When a free-standing 0.51 nm thick (111) film of CoSi2 [Fm-3m] (5 atomic layers, both faces Si-terminated and cut 1.53 Å above the next Si layer) is calculated with PBEsol on rescaled r2SCAN geometries, the N(EF) is 0.620 states/(eV atom).

When F_O in amorphous In-Ga-Zn-O (In:Ga:Zn = 2:1:2) (fourfold O site in the pristine host, with Ga at 1.82 Å and In at 2.17, 2.27 and 2.31 Å) is calculated with HSE06 (relaxed in HSE06) (remark: a learned potential made the glass; not checked against measurements; one site in one model), the energy of the oxygen vacancy filling reaction with half a molecule of F2 (defect charge 0 unfilled and +1 filled, Fermi level at the conduction band minimum, negative if favoured) is -4.29 eV and the energy of the oxygen vacancy filling reaction with half a molecule of F2 (defect charge +2 unfilled and +1 filled, Fermi level at the conduction band minimum, negative if favoured) is -4.36 eV.

When the gas-phase DI channel e⁻ + AlFCl → 2e⁻ + AlCl⁺ + F is calculated with r2SCAN-D4//ωB97X-D3(BJ) (remark: not checked against measurements), the 0 K thermochemical threshold energy is 13.88 eV.

When one H2 molecule in amorphous SiCN:H with a hydrogen content of 21 at.% (simulation cell Si46N32C26H28) (one cell's permeation bottleneck, inside a 6 Si/4 C/2 N ring, center 1.34 Å from the nearest original glass atom position, tightest contact 1.66 Å from H to H) is calculated with r2SCAN+rVV10 (remark: the glass is a bond-switching model; for the intact gas, which may also react with the glass), the hop length is 2.4 angstrom, the max. net displacement of a matrix atom in the diffusion jump is 0.9 angstrom, the hopping barrier for that one jump from its shallower minimum, using coarser settings is 0.26 eV and the energy barrier for that single jump from its lower-energy side at coarser settings is 0.69 eV.

We ran B2GP-PLYP-D3(BJ)//ωB97X-D3(BJ) on the gas-phase dissociative ionization e⁻ + P(CF3)2 → P(CF3)⁺ (rearranged) + CF3 + 2 e⁻ (remark: not checked against measurements) and found that its 0 K thermochemical threshold energy is 10.84 eV.

When the reaction Cl(g) → Cl(surface) on Cl/InP(110) with 1.4 Cl atoms nm⁻² adsorbed on the originally clean surface (1.47 nm² surface cell) is calculated with RPBE//r2SCAN+rVV10 (remark: r2SCAN+rVV10 missed its lab check on metals), the mean reaction energy between zero coverage and this coverage is -2.60 eV.

When 2H-WS2 (P63/mmc) substitutionally doped with vanadium to 3.7×10²⁰ cm⁻³ (2% of the tungsten sites) (bulk layered material, ordered neutral dopants, lattice constants fixed at pristine r2SCAN+rVV10 values, SOC neglected) is calculated with LAK on r2SCAN+rVV10 geometries (remark: not checked against measurements), the scattering potential of the dopant for valence band holes (product of cell volume and r.m.s. matrix element, wave vector change 0.46 Å⁻¹, 0.34 eV from the band edge) is 120 eV Å³.

We ran optB88-vdW//r2SCAN+rVV10 on the reaction Ru(acac)2(CO)2 → Ru(acac)2(CO)* + CO (Ru(acac)2(CO)2 = bis(acetylacetonato)dicarbonylruthenium) on amorphous SiO2 with 4.1 OH per nm² (1.45 nm² cell) (remark: r2SCAN+rVV10 missed its lab check on barriers; one patch of a glass that a learned potential made; the slab has a lower form) and found that its ETS − EIS, with the adsorbed state as initial state (IS) is 2.02 eV and its apparent activation energy relative to the separated reactants is 0.47 eV.

When the SiH3⁺ + O2 + 2e⁻ fragmentation channel of gas-phase SiH3OO under electron impact (parent molecule: silylperoxyl radical) is calculated with r2SCAN-D4//ωB97X-D3(BJ) (remark: not checked against measurements), the 0 K thermochemical threshold energy is 10.15 eV.

When a surface Hf atom (bonded to 6 O and H, and to C of the adsorbate; 1.6 Å below the adsorbate-free surface's top heavy atom) beside intact adsorbed ZnEt2 on hydroxylated monoclinic HfO2 (-111) facet with 2.3 terminal OH and 2.3 μ-OH groups per nm² (surface coverage 0.76 nm⁻²) is calculated with r2SCAN on r2SCAN+rVV10 geometries, the atoms-in-molecules (AIM) charge on Hf in the ground state is 2.62 e and the Bader charge of Hf with the core hole (hole charge included) is 2.71 e.

We ran rev-vdW-DF2 on O/t-WSi2(112) adlayer system with atomic O on the Si termination (surface cell area 1.24 nm²) (remark: the surface itself rearranges; may be far too high, as forms that rebuild the surface were set aside) and found that its electron work function at a surface coverage of 12.1 nm⁻² is 5.66 eV, its average QTAIM (Bader) charge per adsorbate at 12.1 nm⁻² is -1.60 e, its electron work function at a surface coverage of 12.9 nm⁻² is 5.90 eV, its average QTAIM (Bader) charge per adsorbate at 12.9 nm⁻² is -1.59 e, its electron work function at a surface coverage of 14.5 nm⁻² is 6.02 eV and its average QTAIM (Bader) charge per adsorbate at 14.5 nm⁻² is -1.57 e.

When ZrO2 (polar orthorhombic Pca2₁) doped with Y on 6.25% of the cation sublattice and charge-balanced by vacancies on 1.56% of O sites ((001)-oriented film, ε = +1% (biaxial), one Zr30Y2O63 special quasirandom structure, monodomain, x1 along the long cell axis, x3 along P referenced to fluorite) is calculated with DFT-PBEsol (remark: not checked against measurements), the piezoelectric stress constant e33 is -1.67 C/m², the piezoelectric stress constant e31 is -1.73 C/m², the piezoelectric stress constant e32 is -1.72 C/m², the piezoelectric stress constant e15 is -0.32 C/m² and the piezoelectric stress constant e24 is 0.68 C/m².

We ran ωB97M-V//PBE0-D3(BJ) on the gas-phase reaction InH2(NEt2) → InH(NEt2) + H (remark: not checked against measurements) and found that its BDE at 298 K is 304.2 kJ/mol, its ΔG (298 K, 1 bar) is 269 kJ/mol, its ΔG (500 K, 1 bar) is 245 kJ/mol and its ΔG (700 K, 1 bar) is 220 kJ/mol.

When CH2NH* decomposition to CH2* + NH* on an Si-terminated MnP-type RhSi(011) slab with axes labelled so that b < a < c is calculated with optB88-vdW//rev-vdW-DF2 (remark: not checked against measurements), the reaction energy with each species adsorbed separately is 0.62 eV.

When the (100) face of Al3Sc [Pm-3m, no. 221] (outer planes as cut: Al2/AlSc/Al2/AlSc at depths of 0.0/2.0/4.1/6.1 Å) is calculated with rev-vdW-DF2 (remark: not checked against measurements), the surface formation energy (at mid-range chemical potentials) is 1.48 J m⁻², the surface formation energy (Al-poor limit) is 1.69 J m⁻² and the surface formation energy (Al-rich limit) is 1.28 J m⁻².

When an O atom (bonded to 2 In and 1 Zn; 3.16 Å from the defect) at an O vacancy (charge +2; the missing O was bonded to 1 In, 1 Ga and 2 Zn; nearest metals Zn at 2.0 Å, Ga at 2.1 Å, In at 2.3 Å, Zn at 2.8 Å and Zn at 3.0 Å) in a-InGaZnO (In:Ga:Zn = 5:1:6) is calculated with DFT (r2SCAN) (remark: not checked against measurements; a learned potential made the glass; without the cell's charged background, about 0.2 eV higher per unit of positive charge; with the core hole its sign may differ), the O 1s binding energy shift in the initial-state approximation, relative to the O mean in the pristine film is -0.32 eV and the initial-state O 1s core-level binding energy shift relative to the same atom in the defect-free structure is 0.36 eV.

We ran RPBE ΔSCF on r2SCAN+rVV10 geometries on a C atom (bonded to 3 H and C; one of 2 alike) of intact adsorbed iPrOH on clean (110) surface of tungsten (surface coverage 0.88 nm⁻²) (remark: its lab check passed, but had no case like this; the hole is probably overscreened in this small cell) and found that its C 1s binding energy (referenced to the Fermi level, calibrated to one measured line) is 285.43 eV.

When the gas-phase dissociative electron attachment e⁻ + Ir(iPr-amd)(CO) → Ir(CO) + iPr-amd⁻ (iPr-amd: N,N'-diisopropylacetamidinato) is calculated with ωB97M-V//ωB97X-D3(BJ) (remark: not checked against measurements), the 0 K thermochemical threshold energy is 1.71 eV.

We ran dielectric-dependent r2SCAN hybrid on r2SCAN geometries on the Frank–Shockley partial in AlN [P63mc] (Burgers vector 1/6⟨2-203⟩, line along ⟨11-20⟩, fault plane (0001), lowest core structure found, dipole array with cores 16 Å apart) (remark: the same calculation in HSE06 missed its lab check) and found that its energy of the highest occupied state above the bulk valence band maximum, taken over both cores, for a bulk band gap of 6.64 eV is 2.10 eV and its lowest unoccupied state above the bulk valence band maximum, over both dislocation cores, for a bulk band gap of 6.64 eV is 4.78 eV.

We ran TASK on r2SCAN geometries on lead-doped germanium (Fd-3m) with a substitutional dopant concentration of 6.8×10²⁰ cm⁻³ (1.56 at.%) (periodic charge-neutral doping, pristine r2SCAN lattice constants, SOC not included, using the L-valley conduction band edge) (remark: the same calculation in HSE06 missed its lab check; other states lie between the host-like edges; the band edge that is followed isn't the host's outermost in this method) and found that its computed change in the gap between the host-like VBM and CBM on doping is -0.047 eV.

When CFClBrI⁻(g) → CFBrI⁻(g) + Cl(g) is calculated with ωB97M-V//ωB97X-D3(BJ) (remark: not checked against measurements), the dissociation energy at 0 K is 2.41 eV.

When oxygen vacancy (V_O) close to the interface between amorphous HfO2 and amorphous InGa3Zn2O8 (2.5 Å from interface 1 in a-InGa3Zn2O8, coordinated by 2 Ga and 1 In) is calculated with DFT (r2SCAN) (remark: one site in one model; a metastable level in HSE06; the glass itself may hold the carrier; not converged with the cell's size; the same calculation in HSE06 missed its lab check), the +1/0 trap level above the valence band edge of amorphous InGa3Zn2O8 is 1.44 eV.

When Pd incorporated on the Si sublattice (PdSi) in 4H-SiC [P6_3mc, no. 186] (site 2b, first coordination shell 4 × C, average site–C distance 1.89 Å) is calculated with hybrid DFT (HSE06), the highest stable charge q is 2 e and the lowest charge state that is stable is -2 e.

We ran r2SCAN+rVV10//rev-vdW-DF2 on cyclo[CH(SiH)CHCHCHCH] adsorbed on Si-terminated ZrSi2(021) (axes c < a < b) (remark: the same calculation in rev-vdW-DF2 missed its lab check) and found that its energy of formation from SiH4(g), CH4(g) and H2(g) is 5.32 eV.

We ran DFT (LDA) on (Mg, Ge)-codoped w-GaN with Mg on 8.33% and Ge on 8.33% of cation sites (zero pressure, one Ga40Mg4Ge4N48 SQS, single-domain state) (remark: the same calculation in r2SCAN+rVV10 missed its lab check) and found that its d33 is 3.1 pm/V, its d31 is -1.6 pm/V, its d15 is -3.6 pm/V and its effective thin-film piezoelectric constant d33,f, clamped in plane, along c is 2.27 pm/V.

When P21/c-phase HfO2 with an uncompensated oxygen-vacancy concentration of 1.56% of oxygen sites (constrained to polar-phase (111) (ε_biaxial = +2%), own most stable orientation, Hf32O63 per cell) is calculated with r2SCAN+rVV10, the V per cation is 33.06 Å3 and the σ∥ (mean in-plane stress, tensile positive) is -2.5 GPa.

We ran r2SCAN+rVV10//rev-vdW-DF2 on C2H6* ⟶ C2H5* + H* at the Si-terminated (011) facet of IrSi (lattice constants b < a < c) (remark: not checked against measurements) and found that its reaction energy with each species adsorbed separately is -0.70 eV.

When [Li(OAc)]⁻ → OAc + Li⁻ (gas phase) is calculated with ωB97M-V//ωB97X-D3(BJ) (remark: not checked against measurements; more diffuse functions might bind the anion more), the dissociation energy at 0 K is 4.80 eV.

When the gas-phase reaction SiF(NMe2)3 → SiF(NMe2)2 + NMe2 is calculated with a collision-limit estimate on r2SCAN-D4//PBE0-D3(BJ) (remark: not checked against measurements), the upper bound on log10(k∞/s⁻¹) at 200 °C is -22.0, the upper bound on log10(k∞/s⁻¹) at 300 °C is -14.6 and the upper bound on log10(k∞/s⁻¹) at 400 °C is -9.4.

When Al vacancy in Al3Ta [I4/mmm] (the 4d Al site, D022 structure) is calculated with DFT (r2SCAN), the relaxation volume V_rel calculated with a supercell of 256 lattice sites is -2.3 Å3 and the shortest vacancy–Al distance is 2.56 angstrom.

We ran ωB97M-V//ωB97X-D3(BJ) on rearranged TiHCl3⁺ → TiCl3⁺ + H (gas phase) (remark: not checked against measurements) and found that its dissociation energy at 0 K is 2.25 eV.

When the reaction Si2H6(g) → SiH3* + SiH3* (dissociative adsorption; SiH3 goes to the Sb atom and SiH3 to the Si atom) at the two atoms of one dimer (bare Si and bare Sb) on Si(001)-(2×1) with all other surface sites capped by H (2.36 nm² surface cell) is calculated with r2SCAN+rVV10 (remark: other bonds change too; the surface rearranged as it relaxed), the R(Si-Sb) in the transition-state geometry, new bond is 4.20 angstrom, the d(Si–Si) at the TS (bond formed) is 2.34 angstrom, the transition-state interatomic distance of the Si–Si bond broken in the reaction is 2.50 angstrom and the lower bound on the imaginary frequency of the transition state is 167 cm-1.